{"formula": "triclinic CaC2", "sg": "P-1, No. 2", "case": "started as P-1 (form 1)", "xc": "DFT (PBEsol)", "heat of formation [eV/atom]": 0.07, "measured": "CaC2 (C11, I4/mmm): formation enthalpy = -59.8 kJ/mol (298 K)"}
{"formula": "Zn2PbTe4", "sg": "I-42m", "xc": "DFT (PBEsol)", "heat of formation [eV/atom]": -0.20}
{"formula": "Ni2MoGe2Si4", "sg": "C222", "xc": "PET-OMat-S (machine-learned potential)", "heat of formation [eV/atom]": 0.05}
{"formula": "monoclinic CuHg2AlSe4", "sg": "Cm, No. 8", "xc": "DFT-LDA", "remark": "doubtful: it includes the strain energy of another functional's geometry", "heat of formation [eV/atom]": -0.33}
{"formula": "rhombohedral HgMg4S2Te3", "sg": "R3m, No. 160", "xc": "r2SCAN-L", "remark": "doubtful: it includes the strain energy of another functional's geometry", "heat of formation [eV/atom]": -0.98}
{"formula": "MnNi4", "sg": "I4/m", "xc": "DFT (PBEsol)", "heat of formation [eV/atom]": -0.03}
{"formula": "Mg3Hg2STe4", "sg": "R3m", "xc": "vdW-DF3-opt2", "heat of formation [eV/atom]": -0.61}
{"formula": "rhombohedral MgCrCl6", "sg": "R-3, No. 148", "xc": "DFT (PBEsol)", "heat of formation [eV/atom]": -1.22}
{"formula": "orthorhombic GaAl4AsSb4", "sg": "Imm2, No. 44", "xc": "r2SCAN meta-GGA", "heat of formation [eV/atom]": -0.29}
{"formula": "trigonal MgLaNi2Ga2", "sg": "P-3m1, No. 164", "xc": "vdW-DF-cx", "remark": "doubtful: it includes the strain energy of another functional's geometry", "heat of formation [eV/atom]": -0.44}
{"formula": "trigonal In4Al2N3As3", "sg": "P3m1, No. 156", "xc": "rSCAN", "remark": "doubtful: it includes the strain energy of another functional's geometry", "heat of formation [eV/atom]": -0.12}
{"formula": "orthorhombic RbKMg2BiSb", "sg": "Aem2, No. 39", "xc": "optPBE-vdW", "heat of formation [eV/atom]": -0.59}
{"formula": "monoclinic K2AcBiSe4", "sg": "P2/m, No. 10", "xc": "HSE06 hybrid DFT", "heat of formation [eV/atom]": -1.43}
{"formula": "trigonal ordered TiSe1.75Te0.25", "sg": "P3m1, No. 156", "xc": "r2SCAN+SOC", "remark": "doubtful: it includes the strain energy of another functional's geometry", "heat of formation [eV/atom]": -1.24}
{"formula": "tetragonal Ir2RhCo4Ni", "sg": "P4/mmm, No. 123", "xc": "rVV10", "remark": "doubtful", "heat of formation [eV/atom]": 0.07}
{"formula": "monoclinic In2Ga2SnO8", "sg": "C2/m, No. 12", "xc": "r2SCAN meta-GGA", "heat of formation [eV/atom]": -1.85}
{"formula": "tetragonal CrMoO6", "sg": "P4/mmm, No. 123", "xc": "revTPSS", "remark": "doubtful: it includes the strain energy of another functional's geometry", "heat of formation [eV/atom]": -1.35}
{"formula": "ZrNbSi2As2", "sg": "P4mm", "xc": "r2SCAN meta-GGA", "heat of formation [eV/atom]": -0.74}
{"formula": "monoclinic K2PbSnGeSe4", "sg": "Cm, No. 8", "xc": "r2SCAN meta-GGA", "heat of formation [eV/atom]": -0.79}
{"formula": "B2 CaCd", "xc": "DFT-LDA", "heat of formation [eV/atom]": -0.41}
{"formula": "tetragonal Cd4ZnSeTe4", "sg": "I-4m2, No. 119", "xc": "r2SCAN meta-GGA", "heat of formation [eV/atom]": -0.59}
{"formula": "rhombohedral Mo3Ir2Cu3", "sg": "R32, No. 155", "xc": "r2SCAN-L", "remark": "doubtful: it includes the strain energy of another functional's geometry", "heat of formation [eV/atom]": 0.12}
{"formula": "orthorhombic Fe2PtPd3Ir2", "sg": "Pmmm, No. 47", "xc": "MACE-MPA-0 (machine-learned potential)", "heat of formation [eV/atom]": -0.01}
{"formula": "orthorhombic AgSbO", "sg": "Pnma, No. 62", "xc": "r2SCAN meta-GGA", "remark": "doubtful: two programs disagree under PBEsol", "heat of formation [eV/atom]": -0.34}
{"formula": "RuCo2Si4", "sg": "R-3m", "xc": "DFT-LDA", "heat of formation [eV/atom]": -0.47}
{"formula": "Mg2Cd5Te7", "sg": "R3m", "xc": "HSE06 hybrid DFT", "heat of formation [eV/atom]": -0.71}
{"formula": "tetragonal TaIrGe", "sg": "P-42m, No. 111", "xc": "DFT (PBEsol)", "heat of formation [eV/atom]": -0.36}
{"formula": "orthorhombic Mg4CuO5", "sg": "Immm, No. 71", "xc": "r2SCAN meta-GGA", "heat of formation [eV/atom]": -2.54}
{"formula": "monoclinic Sc3Au2Zn2Sn2", "sg": "Cm, No. 8", "xc": "optB88-vdW", "remark": "doubtful: it includes the strain energy of another functional's geometry", "heat of formation [eV/atom]": -0.59}
{"formula": "tetragonal Co2CrS4", "sg": "I-42m, No. 121", "xc": "DFT-LDA", "remark": "doubtful: it includes the strain energy of another functional's geometry", "heat of formation [eV/atom]": -0.61}
{"formula": "tetragonal CaRhC", "sg": "P42/mmc, No. 131", "xc": "SevenNet-l3i5 (machine-learned potential)", "remark": "doubtful: it relaxed to a cell whose proportions differ from the given one's by over 8%", "heat of formation [eV/atom]": -0.12}
{"formula": "orthorhombic Sc2SSe2", "sg": "Immm, No. 71", "xc": "DFT (PBEsol)", "heat of formation [eV/atom]": -1.77}